Calculated properties

Compound  Space group  System  Method  Remark  Result
the aqueous cleavage of the Ga-N bond of Ga(OH)2(H2O)-NHGa(OH)2(H2O) (a cluster model of GaN) by acetic acid  -  3 further explicit waters, etchant at 1 mol/L, a path on which the metal first binds the new group  LC-ωPBE-D3(BJ)/SMD//B3LYP-D4  this method missed its lab check; the metal has fewer neighbors than in many solids, so may react far more easily than its film; the metal may hold too few waters; ωB97M-V's barriers on metals are below measured ones; forms with a further bridge, which can be much lower, were left out  ΔG‡(25 °C, largest rise from reactants or any earlier minimum) 58.1 kJ mol⁻¹; log10 of the Eyring rate constant per bond (s⁻¹) at 25 °C and 1 M etchant 2.6
4H-SiC  -  (Be_{Si} + Sc_{Si}) complex, 4H polytype, charge 0, spin 1/2, on the quasi-cubic site of Si and the quasi-cubic site of Si, about C1 symmetry  DD-PBE0 on HSE06 geometries  -  net spin magnetization summed over all Be sites 0.11 electrons; net spin magnetization summed over all C sites 0.70 electrons; net spin magnetization summed over all Sc sites 0.03 electrons; net spin magnetization summed over all Si sites 0.15 electrons
TS3 for H₃PO₄-assisted Si–N hydrolysis of SiF₃-NHSi(OH)₃ (Si3N4 cluster model) in water  -  3 further explicit waters, etchant at 1 mol/L, associative path; at this point: Si-O forms  ωB97M-V/SMD//B3LYP-D4  -  WBI(Si–N_leaving) 0.47; net atomic charge of the silicon centre from intrinsic atomic orbitals 2.01 e; IAO charge on the leaving N -0.97 e; Wiberg bond index of the forming Si–O bond 0.04
cubic In₂O₃  -  (N_{O} + Sn_{In}) complex, in its lowest form at each charge  HSE06 hybrid DFT  the pair may not be bound; not checked against measurements  relaxation volume for q = +2, E_F at the VBM 1.5 Å³; relaxation volume for q = +2, E_F at the CBM 13.4 Å³; minimum dE_f/dε over defect orientations for biaxial tensile strain in the (001) plane, q = +2, E_F at the VBM -105 meV/%; upper bound over defect orientations of the formation energy change per unit tensile biaxial strain in the (001) plane, charge +2, Fermi level at VBM 108 meV/%; lowest slope of formation energy vs. tensile strain among defect orientations, uniaxial stress along [110], charge +2, Fermi level at the valence band maximum -59 meV/%; max. dE_f/dε over orientations (uniaxial stress ∥ [110], tensile ε > 0, q = +2, E_F = E_VBM) 78 meV/%
rutile SnO₂  -  (Ta_{Sn} + Zn_{Sn}) complex, charge +1, spin 1, about C1 symmetry, nucleus: Zn with 4 O at 1.94 to 2.22 Å, part of the defect, 2.31 Å from the atom with the most spin  HSE06 hybrid DFT  the isotropic part lacks core polarization  smallest-magnitude principal value of the ⁶⁷Zn hyperfine tensor -6.12 MHz; middle ⁶⁷Zn A-tensor principal value (ordered by magnitude) -7.00 MHz; principal component of A(⁶⁷Zn) with the largest absolute value -7.35 MHz
gas-phase proton-transfer reaction AlH(CH₃)I + HI → AlHI₂ + CH₄  -  -  ωB97X-D3(BJ)  -  R_Al–C (reacting bond in reactant 1) 1.94 Å; Mayer bond index for the Al-C bond that reacts in the first reactant 1.11; Al Hirshfeld charge (first reactant) 0.49 e; separation between the H and I atoms of the second reactant's reacting bond 1.61 Å; second-reactant Mayer bond order for the H–I bond that undergoes reaction 0.99
ZrSi₂  Cmcm  vacancy-mediated migration of Cd, on Si's site, paired with a vacancy of Si, axes c < a < b  RPBE on r2SCAN geometries  not checked against measurements  E_b(solute–vacancy), with E_b > 0 for attraction -0.14 eV
monoclinic ZrO₂(1̄11) hydroxylated to 4.5 bridged OH groups/nm²  -  C atom (bonded to 3 H and C; one of 4 alike) of intact adsorbed Zr(NEtMe)4, coverage 0.75 per nm²  PBEsol ΔSCF on r2SCAN+rVV10 geometries  its lab check passed, but had no case like this; a bond of the surface opens  C 1s core-level binding energy (CLBE, from the surface's pre-adsorption vacuum level, aligned to one measured peak) 289.39 eV
amorphous phase of In-Ga-Zn-O with 2:3:1 cation stoichiometry  -  In atom (bonded to 6 O; 3.99 Å from the defect) at an O vacancy holding one H (charge +1; as H on metal; the missing O was bonded to 2 In and 2 Ga; nearest metals Ga at 1.9 Å, Ga at 2.2 Å, In at 2.4 Å, In at 2.4 Å and Zn at 3.5 Å)  r2SCAN meta-GGA  such values missed their lab check, which had only other elements; a learned potential made the glass; the sign means little, as η is near 1  ¹¹⁵In nuclear quadrupole coupling constant (C_Q) 129 MHz; EFG asymmetry parameter η 0.98
zinc-blende InP  -  (C_{P} + Cd_{In}) complex, charge -1, spin 1/2, about C3v symmetry, nucleus: In with 4 P at 2.55 to 2.57 Å, 6.57 Å from the atom with the most spin, mean of 3 alike  PBEsol on HSE06 geometries  -  net unpaired spin inside the atomic Voronoi polyhedron 0.006 electrons
homogeneous gas-phase addition reaction Nb((CH₃)₃CN)(N(CH₃)₂)3 + BH₃ → NbH(BH₂NC(CH₃)₃)(N(CH₃)₂)3  -  -  transition-state theory with Eckart tunneling on PW6B95-D3(BJ)//ωB97X-D3(BJ)  not checked against measurements; in ωB97M-V at 300 °C it's limited by collisions, so only an upper bound; part of the path wasn't followed, so the barrier may be higher; a lower saddle may exist; overstated, as the saddle lies below the reactants; may be far slower at low pressure; the pair may be trapped as a complex  log10 k at 100 °C (high-pressure limit, k in cm³ molecule⁻¹ s⁻¹) -9.2; log10 k at 200 °C (high-pressure limit, k in cm³ molecule⁻¹ s⁻¹) -9.2; log10 k at 300 °C (high-pressure limit, k in cm³ molecule⁻¹ s⁻¹) -9.1; log10 k at 400 °C (high-pressure limit, k in cm³ molecule⁻¹ s⁻¹) -9.1
amorphous phase of In-Ga-Zn-O with 1:3:6 cation stoichiometry  -  O atom (bonded to 1 Ga and 3 Zn; 3.29 Å from the defect) at an O vacancy (charge +2; the missing O was bonded to 4 Zn; nearest metals Zn at 2.1 Å, Zn at 2.6 Å, Zn at 2.8 Å, Zn at 2.9 Å and Ga at 3.5 Å)  r2SCAN meta-GGA  such values missed their lab check; a learned potential made the glass  ¹⁷O quadrupole coupling C_Q (eQV_zz/h) 1.56 MHz; EFG asymmetry parameter η 0.49